First-principles data

Formula	Space group	Case	Method	Calculated band gap [eV]	experimental value
scandium mononitride (ScN)	R3m, rhombohedral	-	HSE06 hybrid DFT	3.83	ScN (Fm-3m): band gap 0.9 eV
Al₄Ga₃Zn	Imm2, orthorhombic	-	HSE06 hybrid DFT	0.00	-
PtV₅	Cmmm, orthorhombic	in the Ta₅Pt lattice	rev-vdW-DF2	0.00	-
BeNaSb	P6₃/mmc, hexagonal	-	r2SCAN meta-GGA	1.21	-